{"formula": "HfO2", "sg": "Pca21", "case": "interstitial O next to interstitial O, charge +1, spin 1/2, about C1 symmetry, nucleus: O with 3 Hf at 2.04 to 2.18 Å, 2.44 Å from the atom with the most spin", "xc": "r2SCAN on HSE06 geometries", "remark": "this charge is never the stable one; the electron may be partly the host's own", "CQ(¹⁷O) [MHz]": 1.13, "atomic spin population (Voronoi partitioning) [electrons]": 0.071}
{"formula": "single Ta-for-Mo substitution in a freestanding 2H-MoS2 monolayer strained in plane to εxx = εyy = −2%", "xc": "HSE06", "remark": "the spin is unsure; such sites, shapes and spins missed their lab check", "spin magnetic moment per supercell, charge state +1 [Bohr magnetons]": 2}
{"formula": "quartz (SiO2)", "sg": "P3_221, no. 154", "case": "Zr substitutional on Si paired with an Al substitutional on Si, charge 0, spin 1/2, about C1 symmetry, nucleus: Zr with 4 O at 1.90 to 2.03 Å, part of the defect, 2.03 Å from the atom with the most spin", "xc": "HSE06", "remark": "HSE06, which gave the structure, may spread the hole too far; the isotropic part is numerically unsure by about 3 MHz; the isotropic part lacks core polarization", "A(⁹¹Zr) principal value (smallest in magnitude) [MHz]": 0.27, "A(⁹¹Zr) principal value (middle in magnitude) [MHz]": 17.8, "zirconium-91 principal hyperfine coupling (largest in magnitude) [MHz]": 18.1}
{"formula": "amorphous In-Ga oxide (In:Ga = 2:1)", "case": "O atom (bonded to 1 In and 3 Ga at 1.90 to 2.19 Å), defect-free, quenched sample 7", "xc": "r2SCAN with semicore states", "remark": "such values missed their lab check; a learned potential made the glass", "oxygen-17 quadrupolar coupling C_Q [MHz]": 2.01}
{"formula": "Ti", "sg": "P63/mmc", "case": "He trapped at a vacancy, He next to 3 Ti", "xc": "PBEsol on rescaled r2SCAN geometries", "remark": "not checked against measurements", "interstitial He–vacancy binding energy without zero-point correction (positive = attractive) [eV]": 1.22, "trapping energy of interstitial helium at the vacancy (positive if trapping is favourable, including r2SCAN zero-point energy) [eV]": 1.27}
{"formula": "otherwise uncovered (110) surface of GaP", "case": "reaction In(CH3)2* → InCH3* + CH3* (decomposition of an adsorbed fragment; the group's CH3 moves to a surface Ga atom that is three or more bonds from its site, and its In atom bonds to a surface Ga atom that is three or more bonds from its site) at two bonded surface atoms (Ga-CH3 and P-In(CH3)2), 1.25 nm² surface cell", "xc": "rev-vdW-DF2//r2SCAN+rVV10", "remark": "r2SCAN+rVV10 missed its lab check on barriers", "forward reaction barrier, Ea,fwd [eV]": 0.45, "activation energy of the reverse reaction [eV]": 0.24}
{"formula": "amorphous InGaZnO4 with 6.9 OH per nm²", "case": "band of the torsion of OH bonded to Sn (one mode per cell) at the reacting site after the step O-SnMe3* + H2O → O-SnMe2(OH)* + CH4 (earlier: SnMe4 binds at O-H and loses Me as CH4), 1.2 nm² cell", "xc": "r2SCAN+rVV10", "remark": "not checked against measurements; one small patch, and a learned potential made the glass; the product may have lower forms; less sure, as it couples to atoms that were held", "absolute IR intensity A per cell (E-field perpendicular to the surface) [km/mol]": 29}
{"formula": "glassy Hf2Si2O5N2", "case": "one H2O molecule, TS geometry at one supercell's bottleneck, centred 1.18 Å from the nearest atom of the empty host, with a closest H–O contact of 1.79 Å", "xc": "r2SCAN+rVV10", "remark": "a learned potential made the glass; bonds of the glass change; for the intact gas, which may also react with the glass; the gas reacts beyond the saddle", "QTAIM charge of the molecule [e]": 0.03, "maximum intramolecular bond length d_max [Å]": 0.997, "largest atomic displacement u_max (glass atoms only) [Å]": 1.29, "glass-network distortion energy ΔE_dist [eV]": 3.54}
{"formula": "amorphous Ga-Zn oxide (Ga:Zn = 1:1)", "case": "O atom (neighbours Ga at 1.88 Å (which has 4 O), Zn at 2.01 Å (4 O), Zn at 2.04 Å (4 O), Zn at 2.07 Å (4 O); 3.14 Å from the defect) at an O vacancy (charge +2; the missing O was bonded to 2 Ga and 1 Zn; nearest metals Ga at 3.0 Å, Zn at 3.0 Å, Ga at 3.0 Å, Ga at 3.0 Å and Ga at 3.7 Å)", "xc": "r2SCAN", "remark": "not checked against measurements; a learned potential made the glass; includes a lasting rearrangement of the glass; without the cell's charged background, about 0.2 eV higher per unit of positive charge; with the core hole its sign may differ", "initial-state oxygen 1s core-electron binding energy minus its mean value in the film without defects [eV]": 0.66, "initial-state O 1s core-level binding energy shift relative to the same atom in the defect-free structure [eV]": 1.17}
{"formula": "amorphous Si2N2O with 1.7 × 10¹⁴ NH2/cm², 3.4 × 10¹⁴ OH/cm² and 3.4 × 10¹⁴ NH/cm²", "case": "etch step (*N)(*O)2Si(NH2) + HF(g) → (*O)2SiF(NH2) + *NH (HF breaking the Si-N back bond), reacting Si: initial d(Si-O) = 1.63, 1.64 Å, d(Si-N) = 1.71, 1.72 Å, 1.72 Å bond broken, 1.18 nm² supercell", "xc": "transition-state theory on rev-vdW-DF2//r2SCAN+rVV10", "remark": "r2SCAN+rVV10 missed its lab check on barriers; a lower path may exist; its edge-sharing tetrahedra may be unusually reactive; one patch of a glass that a learned potential made; one site of one small amorphous model; the surface is metastable, as it has a lower form", "log10 of the reaction rate per free site in s⁻¹ from the gas phase at 1 Torr and 250 °C": -1.5, "log10 of the reaction rate per free site in s⁻¹ from the gas phase at 1 Torr and 600 °C": 0.1, "log₁₀ of the surface reaction rate constant k (s⁻¹) from the adsorbed state at 25 °C": -8.7, "log₁₀ of the surface reaction rate constant k (s⁻¹) from the adsorbed state at 250 °C": 0.6, "log₁₀ of the surface reaction rate constant k (s⁻¹) from the adsorbed state at 600 °C": 5.6}
{"formula": "uncovered (110) surface of SnO2 with the rutile structure", "case": "ordered monolayer of the amine C8H19N (R-NH2 → RNH2*, R = octyl)", "xc": "BEEF-vdW on rev-vdW-DF2 geometries", "remark": "not checked against measurements; sensitive to the slab's thickness; a small difference, which magnifies errors; at one density or more, not every molecule is bonded to the surface", "reaction energy per additional molecule as coverage goes from 3.11 to 4.66 nm⁻² (negative if favourable) [eV]": -1.0}
{"formula": "MgO", "case": "vacant O site paired with a B substitutional on Mg, charge +2, spin 1/2, about Cs symmetry, nucleus: O with 6 Mg at 2.06 to 2.17 Å, 3.67 Å from the atom with the most spin, mean of 2 alike", "xc": "HSE06", "¹⁷O HFC principal value Aii (lowest in magnitude) [MHz]": -13.9, "¹⁷O HFC principal value Aii (second largest in magnitude) [MHz]": -13.9, "¹⁷O A-tensor eigenvalue of largest magnitude [MHz]": -22.4, "A_iso^core(¹⁷O) [MHz]": 1.94}
{"formula": "clean GaAs(110)", "case": "reaction GaCl3(g) → GaCl2* + Cl* (dissociative adsorption; GaCl2 goes to the Ga atom and Cl to the As atom) at two top atoms that face each other across a trough (bare Ga and bare As), 1.35 nm² cell", "xc": "r2SCAN+rVV10", "new Ga-Ga bond length in the product [Å]": 2.54, "length of the newly formed Cl-As bond in the product [Å]": 2.19}
{"formula": "H-terminated Ge(110) with one H per top-layer Ge atom", "case": "etch step (*Ge)(*GeH)2GeI + I(g) → (*GeH)2GeI2 + *Ge• (I• breaking the Ge-Ge back bond), 1.36 nm² surface cell", "xc": "transition-state theory on RPBE//r2SCAN+rVV10", "remark": "r2SCAN+rVV10 missed its lab check on barriers; semilocal DFT tends to lower or remove radicals' barriers", "log10 k (k in s⁻¹) at 25 °C, starting from the adsorbed state": 5.0, "log10 k (k in s⁻¹) at 250 °C, starting from the adsorbed state": 8.4, "log10 k (k in s⁻¹) at 600 °C, starting from the adsorbed state": 10.2}
{"formula": "amorphous In-Zn oxide (In:Zn = 1:2)", "case": "O atom (bonded to 4 Zn at 1.95 to 2.12 Å), defect-free, quenched sample 7", "xc": "LAK on r2SCAN geometries", "remark": "such values missed their lab check; a learned potential made the glass", "oxygen-17 quadrupolar coupling C_Q [MHz]": 4.26}
{"formula": "InP", "case": "Mo substitutional on In, lowest formation energy configuration for each q", "xc": "HSE06", "formation energy relative to the unstrained crystal at -1.5% hydrostatic volume strain, charge +1, Fermi energy at the valence band edge [meV]": -49, "formation energy relative to the unstrained crystal at +1.5% hydrostatic volume strain, charge +1, Fermi energy at the valence band edge [meV]": 48, "change in defect formation energy at -2% biaxial strain in the (001) plane for charge state +1, with the Fermi level at the VBM [meV]": 6, "change in defect formation energy at +2% biaxial strain in the (001) plane for charge state +1, with the Fermi level at the VBM [meV]": 182, "ΔE^f (q = +1, EF = Ev, σ ∥ [110], ε = -1%) [meV]": 35, "ΔE^f (q = +1, EF = Ev, σ ∥ [110], ε = +1%) [meV]": 46}
{"formula": "heavily doped CdTe (F-43m) with 3.12% substitution of Te by P ([P] = 4.5×10²⁰ cm⁻³)", "case": "ordered neutral dopants, r2SCAN+rVV10 lattice parameters of the pristine host, spin-orbit coupling neglected", "xc": "LAK on r2SCAN geometries", "remark": "not checked against measurements", "computed undoped host band gap [eV]": 1.410}
{"formula": "amorphous oxide with a metal composition of In:Ga:Zn = 3:1:2", "case": "Zn atom (bonded to 4 O; 3.98 Å from the defect) at interstitial H (charge -1; as a hydroxyl; nearest metals Zn at 2.6 Å, In at 2.8 Å, Ga at 2.8 Å, In at 2.8 Å and Zn at 2.9 Å)", "xc": "HSE06 on r2SCAN geometries", "remark": "such values missed their lab check; a learned potential made the glass; it may ionize in a larger cell; metals trap two of the electrons, and in HSE06 such forms are almost never as stable as charge +1", "nuclear quadrupole coupling constant C_Q of ⁶⁷Zn [MHz]": 20.0}
{"formula": "reaction Ni(acac)2* → Ni(acac)* + acac* on Ni/Si-terminated NiSi(010) (axes b < a < c)", "case": "acac: acetylacetonate", "xc": "r2SCAN+rVV10//rev-vdW-DF2", "remark": "the same calculation in rev-vdW-DF2 missed its lab check; the surface itself rearranges; the barrier may be far too high, as the path may not begin at the reactant's lowest pose", "Ea from the adsorbed reactant [eV]": 0.52, "Ea,app (from the gas-phase reactant) [eV]": -3.61}
{"formula": "amorphous In-Zn oxide (In:Zn = 1:3)", "case": "O atom (bonded to 2 In and 2 Zn; 3.50 Å from the defect) at an O vacancy holding two H (charge 0; as two H on metals; the missing O was bonded to 4 Zn; nearest metals Zn at 1.7 Å, Zn at 2.0 Å, Zn at 2.5 Å, Zn at 3.1 Å and Zn at 3.4 Å)", "xc": "r2SCAN", "remark": "not checked against measurements; a learned potential made the glass; includes a lasting rearrangement of the glass; with the core hole its sign may differ", "initial-state oxygen 1s core-electron binding energy minus its mean value in the film without defects [eV]": 0.37, "initial-state O 1s core-level binding energy shift relative to the same atom in the defect-free structure [eV]": -0.02}
{"formula": "an extra Sn atom in amorphous ZrO2", "case": "Fermi level at mid-gap", "xc": "r2SCAN+rVV10 on r2SCAN geometries", "remark": "not checked against measurements; a learned potential made the glass", "minimum-energy charge state q [e]": 4}
{"formula": "single Y atom on Se-deficient freestanding monolayer InSe, one Se atom removed from the top surface", "xc": "rev-vdW-DF2 on r2SCAN+rVV10 geometries", "remark": "the same calculation in r2SCAN+rVV10 missed its lab check; may not be converged", "transition-state energy relative to the isolated atom, for passage through the sheet [eV]": -3.22, "energy relative to an adatom on the pristine sheet at the transition state for passing through [eV]": 0.32}
{"formula": "layered hexagonal (held flat) AlN with Sr on 8.33% of the cation sites and Hf on 8.33% of the cation sites", "case": "stress-free, one quasi-random Al40Sr4Hf4N48 cell", "xc": "r2SCAN+rVV10", "effective CN of Al": 4.2, "mean bond length at Al sites [Å]": 1.952, "effective CN of Sr": 4.9, "mean bond length at Sr sites [Å]": 2.346, "effective CN of Hf": 4.8, "mean bond length at Hf sites [Å]": 2.100}
{"formula": "GaF3(s)", "sg": "R-3c", "case": "etch reaction GaF3(s) + 3 CF3COOH(g) → Ga(CF3COO)3(g) + 3 HF(g)", "xc": "r2SCAN+rVV10", "ΔE_rxn per atom removed (overall reaction) [eV]": 2.37}